1. N diffusion along the Σ7 (321)[-111] symmetric tilt grain boundary in fcc Rh: RPBE (remark: the same calculation in r2SCAN missed its lab check) segregation energy relative to the most stable site in bulk Rh (negative = favourable) -0.85 eV